DFT-HSE06 run on Cd5TeS4 (I-4) finished: calculated VBM–CBM gap = 1.91 eV [experiment: CdS0.8Te0.2 (alloy, wurtzite, P63mc): optical gap 2.0 eV (film, direct allowed transition, optical transmission)]
DFT-r2SCAN run on YSc2 intermetallic (R-3m, No. 166) finished: theoretical density = 3.59 g/cm^3, energy above the lowest-energy combination of other phases = 59 meV per atom, cohesive energy Ec = 4.00 eV/atom, DOS at the Fermi level = 0.81 per eV per atom